Calculated properties

formula, symmetry, case, theory, remark, result
4H-SiC, -, "N replacing C adjacent to N in an interstitial position (N(C)–Nᵢ), 4H polytype, charge +1, spin 1/2, on the quasi-cubic site of C, about Cs symmetry, nucleus: N with 1 C at 1.38 Å and 2 Si at 1.67 to 1.72 Å, part of the defect, 1.38 Å from the atom with the most spin", HSE06, -, isotropic ¹⁴N hfcc -2.41 MHz; dipolar hyperfine coupling T of ¹⁴N (A∥ = A_iso + 2T) 4.35 MHz; CQ(¹⁴N) -3.39 MHz; quadrupolar asymmetry parameter ηQ 0.31; Voronoi spin population of the atom 0.069 electrons; l = 1 component of the spin population in the atom's PAW sphere 0.038 electrons
amorphous Ga2O3, -, "O atom (bonded to 4 Ga; 2.85 Å from the defect) at an O vacancy (charge 0; the missing O was bonded to 3 Ga; nearest metals Ga at 1.5 Å, Ga at 1.7 Å, Ga at 2.0 Å, Ga at 2.8 Å and Ga at 3.1 Å)", HSE06 on r²SCAN geometries, such values missed their lab check; a learned potential made the glass, ¹⁷O QCC (C_Q) 3.14 MHz
amorphous SiO2, -, "reaction Si-O + CH3OH → Si-OCH3 + H-O of one molecule with one Si-O bond, at one 1.62 Å bond picked for a low product, with the attacked Si bonded to 4 O, and the leaving O to 2 Si at an angle of 143° to the bond, at the transition state", r²SCAN+rVV10, a learned potential made the glass, Bader effective charge of the Si being attacked 3.25 e; Bader charge on the leaving O atom -1.53 e; QTAIM charge of the molecule's O atom -1.32 e; q_Bader(transferred H) 0.64 e
"Si(100)-(2×1) with two H per dimer, one on each dimer atom", -, "reaction [C4H10O3P]* + Ru(tmm)(CO)3 → [C4H10O3P]Ru(tmm)(CO)2* + CO (Ru(tmm)(CO)3 = tricarbonyl(trimethylenemethane)ruthenium) at a full inhibitor layer of butylphosphonic acid (bound by BuPO3H2 + H* → PC4H10O3* + H2; 5.1 per nm²), less one molecule per cell,, 1.18 nm² supercell, gas pressure 10 Pa", transition-state theory on optB88-vdW//r²SCAN+rVV10, "not checked against measurements; from a constrained structure, not a true saddle; with estimated vibrations", "log10 of the net rate per site in s⁻¹ at 150 °C, for this reaction in the absence of competing ones -17.0; log10 of the net rate per site in s⁻¹ at 250 °C, for this reaction in the absence of competing ones -13.6; log10 of the net rate per site in s⁻¹ at 350 °C, for this reaction in the absence of competing ones -11.3"
ligand redistribution ScCl₃(g) + SiH₂Cl₂(g) → ScHCl₂(g) + SiHCl₃(g), -, -, PBE0-D3(BJ)//ωB97X-D3(BJ), not checked against measurements, H(products) − H(reactants) at 298 K 127.6 kJ mol⁻¹
the gas-phase dissociation IrMe(CO)4⁻ → IrMe(CO)3⁻ + CO, -, -, ωB97M-V//ωB97X-D3(BJ), not checked against measurements, ΔE of dissociation at 0 K 0.07 eV
titanium at the coincidence-lattice interface of copper (111) with the oxygen-terminated (0001) face of α-quartz SiO₂, -, "on the most strongly compressed Cu site, 0.66 nm²/solute, 4:1 matched surface cells, rotated 0°, SiO₂ strained by 2.8%/2.8%", r²SCAN, "not checked against measurements; an idealized interface, with no sites tried inside the SiO2", segregation energy ΔE_seg from a bulk Cu substitutional site (negative if bound) -0.20 eV
Al7 N8 Sc1, No. 8, "As replacing N (As(N)), ordered alloy, Wyckoff position 2a, neighbors: 4 Al, mean distance 1.94 Å, optimal growth conditions for incorporation on this site, element-referenced chemical potentials As: 0 eV, N: -1.17 eV", r²SCAN with HSE06 band edges, not converged with the cell's size; the host itself is unstable; the chemical potentials are unsure; not checked against measurements, E_form at the VBM (q = -1) 8.49 eV